optB88-vdW//r2SCAN+rVV10 predicts that the reaction [C4H12NSi]* + Ru(chd)(CO)3 → [C4H12NSi]Ru(chd)(CO)2* + CO (Ru(chd)(CO)3 = tricarbonyl(1,3-cyclohexadiene)ruthenium) at a full inhibitor layer of bis(dimethylamino)dimethylsilane (bound by SiMe2(NMe2)2 + H* → SiC4H12N* + C2H7N; 2.1 per nm²), less one molecule per cell, on amorphous SiO2 with 4.1 OH per nm² (1.45 nm² cell) (remark: not checked against measurements; an unconfirmed saddle; one patch of a glass that a learned potential made; the reference layer relaxed to a lower form; the slab has a lower form) has a transition-state energy (relative to the separated reactants) of 1.11 eV and an activation barrier (from the adsorbed state) of 2.04 eV.
optB88-vdW//r2SCAN+rVV10 gives the reaction Ru(chd)(CO)3 → C9H7O3Ru* + H* (by C-H scission; Ru(chd)(CO)3 = tricarbonyl(1,3-cyclohexadiene)ruthenium) at a full inhibitor layer of 3-hexyne (bound by hexyne → C6H9* + ½ H2; 3.2 per nm²), less one molecule per cell, on clean Ru(0001) (cell footprint 1.57 nm²) (remark: not checked against measurements) a transition-state energy (relative to the separated reactants) of 0.75 eV, an activation barrier (from the adsorbed state) of 1.46 eV and a shift of the transition-state energy by the inhibitor (inhibited less uninhibited surface, each at its best site) of 2.88 eV.
ωB97M-V//r2SCAN+rVV10 gives the reaction SiH2(g) + CH3* → CH2(SiH3)* (insertion in a surface bond) at a surface Si atom at a step's edge on otherwise H-terminated 4H-SiC(000-1) with bilayer steps (H adsorbed on a neighbouring Si atom, 2.62 nm² slab cell) (remark: not checked against measurements; a structure isn't fully relaxed) a transition-state energy (relative to the separated reactants) of 0.78 eV.
rev-vdW-DF2//r2SCAN+rVV10 predicts that the reaction O-H* + SiH3Me → O-SiH2Me* + H2 (SiH3Me = methylsilane) on a-Al2O3 slab with 7.2 surface OH per nm² (cell footprint 1.11 nm²) (remark: r2SCAN+rVV10 missed its lab check on barriers; a higher saddle may lie on the way; one patch of a glass that a learned potential made; other bonds change too; the slab has a lower form) has a transition-state energy (relative to the separated reactants) of 0.34 eV.